DFT results

HSE06 predicts that Hf_C in diamond (carbon) (charge +1, spin 1/2, about Cs symmetry, nucleus: C with 4 C at 1.51 to 1.55 Å, 2.22 Å from the atom with the most spin, mean of 2 alike) has an isotropic ¹³C hyperfine coupling constant of 26.6 MHz, an axial component b of the carbon-13 hyperfine tensor (A∥ = a + 2b) of 4.73 MHz, a Voronoi spin population of the atom of 0.035 electrons, an integrated s spin density inside the atomic PAW sphere of 0.004 electrons and a spin-up minus spin-down p occupation in the atom's PAW sphere of 0.022 electrons.

HSE06 predicts that a defect pair of a chlorine-for-carbon substitution and a vanadium-for-silicon substitution in 4H-silicon carbide (4H polytype, charge +2, spin 1, on the quasi-cubic site of C and the quasi-cubic site of Si, about C3v symmetry, nucleus: C with 4 Si at 1.87 to 1.89 Å, 4.02 Å from the atom with the most spin, mean of 6 alike) has an isotropic ¹³C hyperfine coupling constant of 3.10 MHz, an axial component b of the carbon-13 hyperfine tensor (A∥ = a + 2b) of 0.52 MHz, a Voronoi spin population of the atom of 0.006 electrons, an integrated s spin density inside the atomic PAW sphere of 0.001 electrons and a spin-up minus spin-down p occupation in the atom's PAW sphere of 0.003 electrons.

PBEsol on HSE06 geometries predicts that the C_O-Li_i associate in monoclinic hafnium oxide (No. 14) (charge 0, spin 1/2, on the O site with 4 Hf at a mean 2.20 Å, about C1 symmetry, nucleus: C with 1 Li at 2.09 Å and 4 Hf at 2.17 to 2.31 Å, part of the defect and with the most spin) has an isotropic ¹³C hyperfine coupling constant of 35.0 MHz, an axial component b of the carbon-13 hyperfine tensor (A∥ = a + 2b) of 53.4 MHz and a Voronoi spin population of the atom of 0.639 electrons.

DD-PBE0 on HSE06 geometries predicts that the C_O-Zn_Al associate in sapphire (alumina) (charge +2, spin 1/2, about C1 symmetry, nucleus: C with 2 O at 1.41 to 1.42 Å, 1 Zn at 2.11 Å and 1 Al at 2.18 Å, part of the defect and with the most spin) has an isotropic ¹³C hyperfine coupling constant of 117 MHz, an axial component b of the carbon-13 hyperfine tensor (A∥ = a + 2b) of 72.1 MHz and a Voronoi spin population of the atom of 0.614 electrons.